First-principles data

* monoclinic CaTlI3 in P21/m, free-standing 2D crystal, number of layers: 2: rVV10 E_vac − E_CBM 2.95 eV
* cubic Hf3N4 in I-43d, barium incorporated on the hafnium sublattice, substitution level 1/12: TM calculated largest energy gap near the Fermi level 1.400 eV, calculated occupied-unoccupied gap 1.400 eV; vs measured: undoped Hf3N4 (cubic Th3P4 type, I-43d): band gap = 1.8 eV (nearly direct; spectroscopy combined with theory, soft X-ray spectroscopy)